Calculated properties

## tetragonal AlCe2O6Ru in P4/mmm, at p = 5 GPa
PBEsol results
lattice constant a: 5.355 Å
lattice constant c: 3.792 Å
density: 7.701 g/cm³
mean distance to the nearest neighbour: 2.014 Å
shortest distance from Ru to its first shell of neighbours: 1.896 Å
longest distance from Ru to its first shell of neighbours: 1.967 Å

## Ag3Au2InSn2 in Pm, -0.8% uniaxial strain along [001]
r2SCAN results
lattice constant a: 5.674 Å
lattice constant b: 4.195 Å
lattice constant c: 7.061 Å
density: 10.72 g/cm³
mean distance to the nearest neighbour: 2.829 Å
shortest distance from Ag to its first shell of neighbours: 2.810 Å

## Ca2ZnO3 in Immm, +3.6% biaxial strain in the (001) plane
PBE results
lattice constant a: 3.412 Å
lattice constant b: 4.931 Å
lattice constant c: 9.617 Å
density: 3.972 g/cm³
mean distance to the nearest neighbour: 2.297 Å
shortest distance from O to its first shell of neighbours: 2.262 Å

## orthorhombic BFeSiTi4 in Cmc21
PBE results
lattice constant a: 11.82 Å
lattice constant b: 8.105 Å
lattice constant c: 7.878 Å

## face-centered cubic rhodium, at p = 3 GPa
PBEsol results
lattice constant a: 3.767 Å
density: 12.79 g/cm³
mean distance to the nearest neighbour: 2.664 Å
shortest distance from Rh to its first shell of neighbours: 2.664 Å
longest distance from Rh to its first shell of neighbours: 2.664 Å
change in volume: -0.987 %
measured: Rh (cubic, Fm-3m) at ambient pressure: density = 12.4 g/cm³; Rh (fcc, Fm-3m) at ambient pressure: a = 3.82 Å

## tetragonal AuPb4Rh in I422
PBE results
lattice constant a: 7.114 Å
lattice constant c: 5.858 Å
density: 12.64 g/cm³
mean distance to the nearest neighbour: 3.007 Å
shortest distance from Pb to its first shell of neighbours: 3.046 Å
longest distance from Pb to its first shell of neighbours: 3.778 Å

## Mn2SbO6 in P42/mnm
PBE+U results
lattice constant a: 4.640 Å
lattice constant c: 9.166 Å

## monoclinic GeO6SiW in P2
PBE results
lattice constant a: 4.688 Å
lattice constant b: 6.453 Å
lattice constant c: 5.338 Å
density: 4.266 g/cm³
mean distance to the nearest neighbour: 1.705 Å
β of the conventional cell: 113.5 °